| formula | case | method | remark | result |
|---|---|---|---|---|
| hydroxylated α-Al2O3(0001) with a bridging OH density of 15.3 nm⁻² | band of the C-C stretch of CH bonded to two C and Hf (mixed with the bend of CH bonded to two C and Hf; the highest in wavenumber of 4 such; one mode per cell) at the reacting site after the step O-H* + Hf(MeCp)2Me(OMe) → O-Hf(MeCp)2(OMe)* + CH4, 1.4 nm² cell | DFT-PBEsol | not checked against measurements; the product may have lower forms | infrared intensity (per cell, field normal to the surface) 0.0 km/mol |
| (110)-oriented silicon with hydrogen surface termination outside the reaction site | band of the Si-H stretch of SiH bonded to three Si (3 modes per cell) at the reacting site after the step PH3(g) → PH2* + H* (at two bonded surface atoms (bare Si and bare Si)), 1.3 nm² cell | DFT-PBEsol | not checked against measurements; the product may have lower forms; rough, from few k-points | infrared intensity (per cell, summed over both in-plane directions) 250 km/mol |
| hydroxylated α-cristobalite SiO2(101) (single silanols, 4.9 OH/nm²) | band of the rock of CH3 bonded to N (mixed with the antisymmetric deformation of CH3 bonded to N; the highest in wavenumber of 3 such; 2 modes per cell) at the reacting site before the step O-Hf(C5H5)(NMe2)2* → O-HfH(C5H5)(NMe2)* + MeN=CH2 (earlier: HfCp(NMe2)3 binds at O-H and loses NMe2 as HNMe2), 1.6 nm² cell | r²SCAN+rVV10 | not checked against measurements | infrared intensity (per cell, field normal to the surface) 2.3 km/mol |
| (NH2 + H)/AlN(10-10) at full coverage (one NH2 atop each surface Al, one H atop each surface N) | band of the Al-N stretch of NH2 bonded to Al (mixed with the motion of the slab's own bonds; 2 modes per cell) at the reacting site before the step N-H* + SiMe3(NMe2) → N-SiMe3* + HNMe2, 0.9 nm² cell | DFT-PBEsol | not checked against measurements | infrared intensity (per cell, field normal to the surface) 39 km/mol |